Computed values

Calculations on randomly distributed Ir_Rh substitutional defects in rhodium (Rh) (Fm3̄m, #225) (25.0 defects per 100 lattice sites) with DFT (PBEsol) yield a minimum interatomic distance r_min for Ir-Ir pairs of 2.66 Å, a shortest Ir–Rh distance of 2.66 Å and a minimum interatomic distance r_min for Rh-Rh pairs of 2.66 Å.